Computed values

Within optB88-vdW, orthorhombic MoS₈W₃ [#44] (remark: doubtful) is found to have an electron band mass of 0.63 mₑ.